compound & case & theory & remark & reaction energy for filling the oxygen vacancy with ½F$_2$ (charge state 0 → +1, Fermi level at the CBM, negative if favorable) [eV] & reaction energy for filling the oxygen vacancy with ½F$_2$ (charge state +2 → +1, Fermi level at the CBM, negative if favorable) [eV] \\
\hline
F_O in low-density a-InGaZnO$_4$ (5.53 g/cm³) & at an O site originally bonded to Ga at 1.90 Å, Zn at 2.02 Å, In at 2.11 Å, Zn at 2.12 Å & DD-PBE0 & a learned potential made the glass; not checked against measurements; one site in one model & -3.85 & -4.59 \\